Computed values

HSE06 run on TaZrC in P3m1, on the lattice of HfZrC finished: frequency of the lowest Γ-point optical mode (negative values denote imaginary frequencies) = 127.0 cm^-1
r²SCAN run on ordered Cs1.5Rb0.5Se in P-4m2, #115 finished: frequency of the lowest Γ-point optical mode (negative values denote imaginary frequencies) = 38.49 cm^-1, relative permittivity εr (electronic contribution, averaged over directions) = 3.257, n_avg (long-wavelength limit, mean over directions) = 1.805, double refraction (ne − no) = 0.001
r²SCAN run on Mo2InGaO6 in Pm, #6 finished: frequency of the lowest Γ-point optical mode (negative values denote imaginary frequencies) = -80.62 cm^-1
PBEsol run on MgZrTeO6 in P312, #149, +1% equibiaxial strain in (11-20) finished: frequency of the lowest Γ-point optical mode (negative values denote imaginary frequencies) = 49.18 cm^-1
MACE-MPA-0 (machine-learned potential) run on HfNb2Au9 in P-3m1, #164, using the Nb2VAu9 cell parameters finished: frequency of the lowest Γ-point optical mode (negative values denote imaginary frequencies) = -39.17 cm^-1
r²SCAN run on Mg4Al in I4/m, #87 finished: frequency of the lowest Γ-point optical mode (negative values denote imaginary frequencies) = 158.6 cm^-1
PET-OMat-S (machine-learned potential) run on Sc3RuPt2 in P4/mmm finished: frequency of the lowest Γ-point optical mode (negative values denote imaginary frequencies) = 73.87 cm^-1
r²SCAN run on ZnSnF6 in P312, #149 finished: frequency of the lowest Γ-point optical mode (negative values denote imaginary frequencies) = 121.0 cm^-1, relative permittivity εr (electronic contribution, averaged over directions) = 2.317, n_avg (long-wavelength limit, mean over directions) = 1.522, double refraction (ne − no) = 0.020
PET-OMat-S (machine-learned potential) run on Ti4CuInN2 in P-6m2 finished: frequency of the lowest Γ-point optical mode (negative values denote imaginary frequencies) = 73.80 cm^-1
HSE06 run on In2C3N6 in C2/m finished: frequency of the lowest Γ-point optical mode (negative values denote imaginary frequencies) = 42.68 cm^-1
PBEsol+D3(BJ) run on beta1-Cu3Al in Fm-3m, +2% biaxial strain in the (111) plane finished: frequency of the lowest Γ-point optical mode (negative values denote imaginary frequencies) = 158.4 cm^-1
HSE12s run on A15 Ti3Ir in Pm-3n, +3.6% biaxial strain in the (001) plane finished: frequency of the lowest Γ-point optical mode (negative values denote imaginary frequencies) = 98.73 cm^-1
HSE06 run on VCoGe in P63/mmc, #194, -2.4% biaxial (0001) strain at constant perpendicular cell length finished: frequency of the lowest Γ-point optical mode (negative values denote imaginary frequencies) = 31.05 cm^-1
r²SCAN run on Au2HgGeTe4 in I-42m finished: frequency of the lowest Γ-point optical mode (negative values denote imaginary frequencies) = 10.05 cm^-1
PET-OMat-S (machine-learned potential) run on Ag2CdSnSe4 in I-42m, #121, +1.5% equibiaxial strain in (110) finished: frequency of the lowest Γ-point optical mode (negative values denote imaginary frequencies) = 31.39 cm^-1
PET-OMat-S (machine-learned potential) run on TaPd2 in Immm, #71, -2.25% uniaxial deformation along [001], cell otherwise fixed finished: frequency of the lowest Γ-point optical mode (negative values denote imaginary frequencies) = 116.3 cm^-1